First-principles data

* monoclinic OsSbSe(001) surface in P2_1/c, no. 14, thickness t = 8.8 Å: GGA-PBE work function 4.63 eV
* ScTaO4 in I-4m2: r²SCAN volume 13.2 Å³/atom